Computed values

When interstitial O next to interstitial O in monoclinic HfO2 (P21/c) (charge -1, spin 1/2, about C1 symmetry) is calculated with r2SCAN on HSE06 geometries (remark: this charge is never the stable one), the total spin-up minus spin-down population of the Hf atoms is -0.04 electrons and the total spin-up minus spin-down population of the O atoms is 1.04 electrons. When Hf on Si's site next to a vacancy of O in alpha-quartz SiO2 (P3221) (charge -1, spin 1/2, about C1 symmetry) is calculated with PBEsol on HSE06 geometries (remark: a lower, rearranged state exists), the total spin-up minus spin-down population of the Hf atoms is 0.49 electrons, the total spin-up minus spin-down population of the O atoms is 0.31 electrons and the total spin-up minus spin-down population of the Si atoms is 0.20 electrons. When the N-vacancy pair (N_{O}–Va_{O}) in hafnon (HfSiO4) (q = 0, S = 1/2, approximate Cs symmetry) is calculated with PBEsol on HSE06 geometries (remark: this charge is never the stable one), the total spin-up minus spin-down population of the Hf atoms is 0.19 electrons, the total spin-up minus spin-down population of the N atoms is 0.12 electrons, the total spin-up minus spin-down population of the O atoms is 0.26 electrons and the total spin-up minus spin-down population of the Si atoms is 0.43 electrons. When a vacancy of O in HfZrO4 (Pc) (polar orthorhombic phase, Hf and Zr in alternate (001) planes, charge -1, spin 1/2, on the O site with 2 Hf and 2 Zr at a mean 2.19 Å, about C1 symmetry) is calculated with PBEsol on HSE06 geometries, the total spin-up minus spin-down population of the Hf atoms is 0.22 electrons, the total spin-up minus spin-down population of the O atoms is 0.28 electrons and the total spin-up minus spin-down population of the Zr atoms is 0.50 electrons. When Hf incorporated on the Si sublattice in beta-Si3N4 (q = -1, S = 1/2, approximate Cs symmetry) is calculated with DD-PBE0 on HSE06 geometries, the total spin-up minus spin-down population of the Hf atoms is 0.38 electrons, the total spin-up minus spin-down population of the N atoms is 0.30 electrons and the total spin-up minus spin-down population of the Si atoms is 0.32 electrons.